{"compound": "Rh4Mn", "space_group": "I4/m", "method": "r2SCAN meta-GGA", "log-log slope of magnetic moment versus volume": 0.76, "bulk modulus [GPa]": 229}
{"compound": "Pb4BaK2", "space_group": "C2/c", "method": "r2SCAN meta-GGA", "Ba 5d projected DOS at the Fermi level (states/eV per Ba atom)": 0.074, "Pb 6s projected DOS at the Fermi level (states/eV per Pb atom)": 0.011, "Pb 6p projected DOS at the Fermi level (states/eV per Pb atom)": 0.10}
{"compound": "Nb2Co3Ru3", "space_group": "Pmmm", "method": "r2SCAN meta-GGA", "intraband plasma frequency [eV]": 4.22, "Fermi velocity vF (rms) [×10⁵ m/s]": 3.33, "λ × ρ0 [×10⁻¹⁶ Ω m²]": 10.2, "plasma frequency along the direction where it is lowest [eV]": 3.34, "maximum plasma frequency [eV]": 4.91, "resistivity–mean free path product along the best axis [×10⁻¹⁶ Ω m²]": 7.49}
{"compound": "Y5Se6", "space_group": "C2/m", "method": "r2SCAN+rVV10", "real part of the dielectric function at 633 nm": -0.07, "imaginary part of the dielectric function at 633 nm": 1.2}
{"compound": "Hf4Se", "space_group": "I-42d", "method": "r2SCAN meta-GGA", "Hf 5d orbital occupancy per atom": 3.1, "mean energy of the filled hafnium 5d states measured from the Fermi level [eV]": -1.71, "Se 4p orbital occupancy per atom": 4.3, "mean energy of the filled selenium 4p states measured from the Fermi level [eV]": -5.81}
{"compound": "Y2CeNa3O6", "space_group": "C2/m", "method": "r2SCAN+U", "saturation magnetisation μ_0M_s [T]": 0.067}
{"compound": "PbHgS2", "space_group": "R-3m", "method": "r2SCAN+rVV10", "effective mass of holes in the a–b plane [m_0]": 1.1, "hole effective mass along c [m_0]": 0.60}
{"compound": "Nb4Ti2C3Sb3", "space_group": "C2/c", "method": "r2SCAN meta-GGA", "g(EF) [per eV per atom]": 0.32}
{"compound": "Gd2Ge2O7", "space_group": "P1", "method": "r2SCAN meta-GGA", "closest Ge–O contact distance [Å]": 1.71, "closest Gd–O contact distance [Å]": 2.22}
{"compound": "IrNi5Ti2", "space_group": "Pbam", "method": "r2SCAN meta-GGA", "g(EF) [per eV per atom]": 0.54}
{"compound": "GaAuMgSc", "space_group": "F-43m", "method": "r2SCAN meta-GGA", "Ga 4p orbital occupancy per atom": 3.0, "mean energy of the filled gallium 4p states measured from the Fermi level [eV]": -2.78}
{"compound": "Nb3Si2", "space_group": "P4/mbm", "method": "r2SCAN meta-GGA", "reflectance at 450 nm [%]": 47, "reflectance at 550 nm [%]": 51, "reflectance at 633 nm [%]": 55, "reflectance at 650 nm [%]": 55}
{"compound": "FeMn2", "space_group": "C2/c", "method": "r2SCAN meta-GGA", "average Bader charge of Mn [e]": 0.15, "average Bader charge of Fe [e]": -0.30}
{"compound": "Al8Pd3Ca3", "space_group": "C2/m", "method": "r2SCAN meta-GGA", "rigidity modulus [GPa]": 47.2, "modulus of elasticity [GPa]": 119, "Poisson's coefficient ν": 0.26, "ρ_calc [g/cm³]": 4.14, "bulk modulus [GPa]": 83.9, "universal elastic anisotropy (AU)": 0.49}
{"compound": "Sr2LiNaBr6", "space_group": "R3", "method": "r2SCAN+rVV10 shifted to the HSE06 gap", "refractive index extrapolated to infinite wavelength": 1.74, "high-frequency dielectric constant": 3.02, "n(589 nm)": 1.77, "Δn (long-wavelength limit)": 0.011, "Δn(589 nm)": 0.012, "νd": 36}
{"compound": "ScHf3Zr2", "space_group": "P-62m", "method": "r2SCAN meta-GGA", "intraband plasma frequency [eV]": 3.19, "Fermi velocity vF (rms) [×10⁵ m/s]": 3.82, "λ × ρ0 [×10⁻¹⁶ Ω m²]": 20.2, "plasma frequency along the direction where it is lowest [eV]": 2.86, "maximum plasma frequency [eV]": 3.34, "resistivity–mean free path product along the best axis [×10⁻¹⁶ Ω m²]": 19.3}
{"compound": "TiHfN", "space_group": "Pmn2_1", "method": "r2SCAN meta-GGA", "closest Ti–N contact distance [Å]": 2.09, "closest Hf–N contact distance [Å]": 2.22}
{"compound": "C13H10CdFNO5", "space_group": "P-1", "method": "r2SCAN+rVV10", "hole effective mass mh* at 18° to the [1−1−1] axis [m_0]": 20}
{"compound": "Rb2O2F6", "space_group": "P1", "method": "HSE06 hybrid DFT", "theoretical lowest direct bandgap [eV]": 2.85, "theoretical band gap in the presence of spin-orbit coupling [eV]": 2.85}
{"compound": "AmUO4", "space_group": "R-3m", "method": "r2SCAN+U", "effective density of states in the valence band at room temperature [cm^-3]": 1.6e+20, "spacing between the uppermost valence band and the next one of like spin [eV]": 0.00, "splitting between the highest spin-up and highest spin-down valence states [eV]": 2.47}
{"compound": "Bi4O5I2", "space_group": "P2_1", "method": "r2SCAN meta-GGA", "energy above the hull (EAH) [meV atom⁻¹]": 0.0, "E_coh [eV per atom]": 3.55, "ρ_calc [g/cm³]": 7.97, "spin-orbit-corrected formation energy per atom [eV per atom]": -1.036}
{"compound": "PdAl6", "space_group": "Cmcm", "method": "r2SCAN meta-GGA", "absorption cross section per unit volume of a small sphere in water from 400 to 700 nm [μm²/μm³]": 7.0, "absorption cross section per unit volume of a small sphere in water from 700 to 1350 nm [μm²/μm³]": 1.6}
{"compound": "ScPdPtZn", "space_group": "I-4m2", "method": "r2SCAN meta-GGA", "incompressibility [GPa]": 156}
{"compound": "GaRhV", "space_group": "P6_3/mmc", "method": "r2SCAN meta-GGA", "E_form [eV per atom]": -0.55}